Computed values

r2SCAN gives Sn4AuRh (P4/mmm) an interband ε2 (3 eV) of 16 and an interband ε2 (5 eV) of 6.7.
r2SCAN gives Ba2Pd6SiB (R-3m) an interband ε2 (3 eV) of 10 and an interband ε2 (5 eV) of 5.9.
r2SCAN predicts that CaLaRh2As2 (Imm2) has an interband ε2 (3 eV) of 8.5 and an interband ε2 (5 eV) of 7.4.
r2SCAN gives In6IrMg12 (R-3) an interband ε2 (3 eV) of 8.6 and an interband ε2 (5 eV) of 2.2.
r2SCAN gives Al2Cu5Ni (P4/mmm) an interband ε2 (3 eV) of 12 and an interband ε2 (5 eV) of 8.3.
r2SCAN gives PdGeSe (Pca21) an interband ε2 (0.5 eV) of 2.6, an interband ε2 (0.75 eV) of 9.6, an interband ε2 (1 eV) of 19, an interband ε2 (1.25 eV) of 19, an interband ε2 (1.5 eV) of 21 and an interband ε2 (2 eV) of 32.
r²SCAN+rVV10 gives SnZrNiSe3 (Cmcm) an interband ε2 (0.5 eV) of 4.0, an interband ε2 (0.75 eV) of 3.0, an interband ε2 (1 eV) of 3.5, an interband ε2 (1.25 eV) of 7.4, an interband ε2 (1.5 eV) of 12 and an interband ε2 (2 eV) of 21.
r²SCAN+rVV10 gives GeTeSe (P21/m) an interband ε2 (3 eV) of 15 and an interband ε2 (5 eV) of 9.0.
r2SCAN predicts that Ti6GaAl (P-6m2) has an interband ε2 (3 eV) of 16 and an interband ε2 (5 eV) of 7.0.
r2SCAN predicts that Sn3Ga2La3 (Cmcm) has an interband ε2 (3 eV) of 17 and an interband ε2 (5 eV) of 10.
r2SCAN gives Pd2Mg10Sr (Fmmm) an interband ε2 (3 eV) of 5.7 and an interband ε2 (5 eV) of 2.0.
r2SCAN gives HfTa2B4 (Immm) an interband ε2 (0.5 eV) of 51, an interband ε2 (0.75 eV) of 39, an interband ε2 (1 eV) of 37, an interband ε2 (1.25 eV) of 35, an interband ε2 (1.5 eV) of 26 and an interband ε2 (2 eV) of 21.
r2SCAN gives HfRuSi (P-62m) an interband ε2 (3 eV) of 19 and an interband ε2 (5 eV) of 9.4.
r²SCAN+rVV10 predicts that Ga2Ba3As4 (C2/m) has an interband ε2 (0.5 eV) of 1.5, an interband ε2 (0.75 eV) of 1.3, an interband ε2 (1 eV) of 2.4, an interband ε2 (1.25 eV) of 2.2, an interband ε2 (1.5 eV) of 3.4 and an interband ε2 (2 eV) of 7.5.
r2SCAN predicts that SnMoSb (Fddd) has an interband ε2 (3 eV) of 22 and an interband ε2 (5 eV) of 15.
r2SCAN predicts that SnNiTi10Sb4 (I422) has an interband ε2 (3 eV) of 14 and an interband ε2 (5 eV) of 9.2.